First-principles data

According to r2SCAN+rVV10, the etch step (*Ge)2(*GeH)Ge(SH) + HF(g) → (*Ge)2(*GeH)GeF + H2S(g) (HF replacing SH) on (100)-oriented germanium (2×1 surface, 1 SH + 1 H on each dimer, all SH on one side of the dimer row) (at the Ge coordinated before reaction to one S (2.27 Å) and three Ge (2.45, 2.46, 2.51 Å), the 2.27 Å bond breaking, 1.28 nm² cell) has a new Ge-F bond length in the product of 1.77 Å.